DFT results

* fluorite-type PtAl2 (Fm-3m), Ir substituting for Pt, 1 in 8: DFT (LDA) (remark: doubtful: it includes the strain energy of another functional's geometry) ΔE_sub 0.62 eV